C4H12Br4CuN2 (#15) by r²SCAN+rVV10 => mean Bader effective charge Q_B of N -1.10 e, mean Bader effective charge Q_B of H 0.22 e, mean Bader effective charge Q_B of Cu 0.81 e, mean Bader effective charge Q_B of C 0.27 e, mean Bader effective charge Q_B of Br -0.59 e
Ag4CuPd7 (#164) by r²SCAN => absorption cross section per unit volume of a small sphere in water from 400 to 700 nm 20 μm²/μm³, absorption cross section per unit volume of a small sphere in water from 700 to 1350 nm 4.6 μm²/μm³
Ba3F10Zr (#63) by r²SCAN => incompressibility 65 GPa
SbSe6Zr2 (#12) by r²SCAN+rVV10 => 450 nm reflectance 34 %, 550 nm reflectance 30 %, 633 nm reflectance 32 %, 650 nm reflectance 32 %
Cr5V6W (#65) by r²SCAN => J_s 0.22 T, DOS spin polarization at E_F -31 %
CeClO3Ti (#12) by r²SCAN+U shifted to the HSE06 gap => calculated absorption onset energy minus bandgap 0.08 eV, direct absorption onset at α = 10 μm⁻¹ 5.72 eV, direct absorption coefficient at 589 nm 0.00 per μm, ideal solar cell efficiency for a 0.5 μm thick absorber with direct absorption only 6.5 %
Ba2Pd6PtSb (#12) by r²SCAN => number of 5s electrons per antimony atom in filled states 1.6, centre of gravity of the occupied Sb 5s states with respect to the Fermi energy -10.11 eV, number of 5p electrons per antimony atom in filled states 3.4, centre of gravity of the occupied Sb 5p states with respect to the Fermi energy -3.64 eV
Ga3La2Ni4Pd (#115) by r²SCAN => avg. Bader vol. (La) 21.0 Å³, avg. Bader vol. (Ni) 15.6 Å³, avg. Bader vol. (Pd) 19.5 Å³, avg. Bader vol. (Ga) 16.3 Å³
GaNi12Sn3 (#123) by r²SCAN => 3d-projected local density of states at the Fermi level per eV per nickel atom 0.61, 4s-projected local density of states at the Fermi level per eV per gallium atom 0.035, 4p-projected local density of states at the Fermi level per eV per gallium atom 0.11, 5s-projected local density of states at the Fermi level per eV per tin atom 0.057, 5p-projected local density of states at the Fermi level per eV per tin atom 0.092
Ac2S6TlU (#146) by r²SCAN+rVV10 => effective mass of conduction electrons within the a–b plane 14 m_e, m_e* along c 5.5 m_e
Ag3CaLa2 (#123) by r²SCAN => 3d-projected local density of states at the Fermi level per eV per calcium atom 0.46, 5d-projected local density of states at the Fermi level per eV per lanthanum atom 1.31, 4f-projected local density of states at the Fermi level per eV per lanthanum atom 0.13, 4d-projected local density of states at the Fermi level per eV per silver atom 0.068
I6K2Th (#162) by r²SCAN+rVV10 => mean energy of the filled iodine 5p states measured from the valence band edge -0.96 eV
CuGd2In3Pt2Y (#38) by r²SCAN => DOS(E_F) (with SOC) 0.52 per eV per atom
AlTa7N8 (Fm-3m) by r²SCAN => avg. Bader vol. (Al) 3.2 Å³, avg. Bader vol. (Ta) 11.1 Å³, avg. Bader vol. (N) 10.6 Å³
YZr2Ti2 (P4/mbm) by r²SCAN (remark: With all its spins parallel, the crystal lies 8.9 meV per spin above this order in r2SCAN, which is far less than in the model. So its spins don't follow the model, and none of these values can be relied on) => Curie-Weiss temperature θ_CW -30 K
InPtRu2Sc4 (#166), ruthenium-99 Mössbauer spectra by r²SCAN => chemical isomer shift of Ru relative to ruthenium metal -0.08 mm/s, Ru quadrupole coupling constant -0.12 mm/s, V_zz at the Ru nucleus -1.49 ×10²¹ V/m², asymmetry parameter of the electric field gradient at Ru 0.00
Li2CaThS4 (P2/m) by r²SCAN => mean Bader effective charge Q_B of Li 0.91 e, mean Bader effective charge Q_B of Ca 1.51 e, mean Bader effective charge Q_B of Th 2.35 e, mean Bader effective charge Q_B of S -1.42 e
RbPuO3(SeO3) (P1) by r²SCAN+U => net spin moment 0.11 μ_B/atom
C7H6CdN4S2 (P21/c) by r²SCAN+rVV10 => electron density-of-states effective mass 13 m_e, conduction-band effective DOS at room temperature 1.1e+21 per cm³, energy offset of the second conduction band from the first 0.00 eV, effective hole mass 11 m_e, m_dh* 7.9 m_e, N_v at room temperature 5.6e+20 per cm³
AuGa4La2Ni3 (#115) by r²SCAN => resistivity–mean free path product along the worst axis 22.0 ×10⁻¹⁶ Ω m²
K2TlWBr8 (P-1) by HSE06 => calculated smallest direct gap 0.78 eV
ErTl (Pm-3m) by r²SCAN (remark: metallic, and in good metals electrons carry most of the heat) => B/G 3.32, speed of longitudinal sound waves 2.75 km/s, shear wave velocity 1.27 km/s, Debye-averaged speed of sound 1.44 km/s, characteristic Debye temperature Θ 144 K, glass limit of κ_lat 0.34 W m-1 K-1
La3Se6Y (#58) by r²SCAN+rVV10 => mean atomic volume 27.5 A^3/atom
Ba4ORbSb3 (#140) by r²SCAN+rVV10 => elastic stiffness constant C11 56.5 GPa, elastic stiffness constant C12 12.2 GPa, elastic stiffness constant C13 16.4 GPa, elastic stiffness constant C33 50.6 GPa, elastic stiffness constant C44 18.8 GPa, elastic stiffness constant C66 14.3 GPa
Co3MnZn (#63) by r²SCAN => avg. Bader vol. (Mn) 11.0 Å³, avg. Bader vol. (Co) 11.9 Å³, avg. Bader vol. (Zn) 11.5 Å³
AuIn (#62) by r²SCAN => 5d-projected local density of states at the Fermi level per eV per gold atom 0.061, 5s-projected local density of states at the Fermi level per eV per indium atom 0.11, 5p-projected local density of states at the Fermi level per eV per indium atom 0.28
Au5SnY6 (#65) by r²SCAN => resistivity–mean free path product along the worst axis 24.6 ×10⁻¹⁶ Ω m²
Ba2Si3SnZn4 (#99) by r²SCAN => resistivity–mean free path product along the worst axis 60.1 ×10⁻¹⁶ Ω m²
C16H12CoN6S2 (#15) by r²SCAN+rVV10 => ΔH_f 0.03 eV per atom
V6C3N (R3) by r²SCAN => d_NN(V–N) 1.97 Å, d_NN(V–C) 1.98 Å
Na2O9P2U (#33) by r²SCAN shifted to the HSE06 gap => static refractive index n(0) 1.68, high-frequency dielectric constant 2.83, refractive index at a wavelength of 589 nm 1.71, birefringence in the long-wavelength limit 0.058, birefringence at 589 nm 0.044, V-number 34
Ce2Rb3S6Sn (#12) by r²SCAN+rVV10 => size of the spin moment per cerium atom with spin-orbit interaction included 0.55 μ_B